Simulation summary

| crystal | system | method | remark | ionisation energy (polarization's positive face) [eV] | ionisation energy (polarization's negative face) [eV] | electron affinity (polarization's positive face) [eV] | electron affinity (polarization's negative face) [eV] | calculated band gap (counting any surface states) [eV] |
|---|---|---|---|---|---|---|---|---|
| a free-standing (011) film of 8 cation layers cut from polar orthorhombic (Pca21) HfO2 | polar axis c, with 1 × (Cl⁻ added on the positive face and H⁺ added on the negative face) per 37 Å² cell | r2SCAN+rVV10 | not checked against measurements; sensitive to the arrangement of H; the k-mesh can miss a band edge | 8.38 | 5.66 | 4.29 | 1.57 | 4.09 |